Simulation summary

MACE-MPA-0 (machine-learned potential) run on NbSn₂O₆ (P3̄m1) (remark: doubtful: it relaxed to a cell whose proportions differ from the given one's by over 8%) finished: lowest ω_opt(Γ) (< 0 if imaginary) = 75.40 cm-1